Simulation summary

Pd(111) on Li2O(110) (antifluorite structure) by r2SCAN+rVV10 -> interface spacing 2.28 angstrom
Pt(001) coating on MgTiO<sub>3</sub>(10−14) (ilmenite structure) by r2SCAN+rVV10 -> interface spacing 1.71 angstrom
NiAl(110) coating on NaF(110) (rock salt structure) by r2SCAN+rVV10 -> interface spacing 2.34 angstrom
Pd(001) coating on NaTaO<sub>3</sub>(010) (orthorhombic perovskite structure) by r2SCAN+rVV10 -> interface spacing 2.18 angstrom
Cu(111) coating on Mg-terminated KMgF<sub>3</sub>(001) (cubic perovskite structure) by r2SCAN+rVV10 -> interface spacing 2.69 angstrom
Ir(001) coating on Zr-terminated Zr<sub>2</sub>SnC(0001) (211 MAX structure) by r2SCAN+rVV10 -> interface spacing 2.35 angstrom
Ir(001) coating on BaO-terminated BaTiO<sub>3</sub>(001) (cubic perovskite structure) by r2SCAN+rVV10 (remark: the interface didn't stay intact) -> interface spacing 2.54 angstrom
NiAl(110) coating on La<sub>2</sub>SiO<sub>5</sub>(100) (X1 oxyorthosilicate structure) by r2SCAN+rVV10 -> interface spacing 2.45 angstrom
Pt(111) coating on TaN-terminated Ta<sub>2</sub>N(10−11) (ε-Fe2N structure) by r2SCAN+rVV10 -> interface spacing 1.93 angstrom
RuAl(110) coating on BN(110) (zinc blende structure) by r2SCAN+rVV10 -> interface spacing 1.91 angstrom
Sn(100) coating on ZrO<sub>2</sub>(−111) (baddeleyite structure) by r2SCAN+rVV10 -> interface spacing 2.37 angstrom
CuAu(101) coating on Al<sub>2</sub>O<sub>3</sub>(11−20) (corundum structure) by r2SCAN+rVV10 -> interface spacing 1.95 angstrom
Au(111) on LaAlO3(10−14) (rhombohedral perovskite structure) by r2SCAN+rVV10 -> interface spacing 2.23 angstrom
CuAu(101) on La2SiO5(−101) (X1 oxyorthosilicate structure) by r2SCAN+rVV10 -> interface spacing 2.06 angstrom
Ag(111) on Si2N2O(010) (sinoite structure) by r2SCAN+rVV10 -> interface spacing 1.92 angstrom
Sb(0001) coating on Si<sub>2</sub>N<sub>2</sub>O(010) (sinoite structure) by r2SCAN+rVV10 -> interface spacing 2.09 angstrom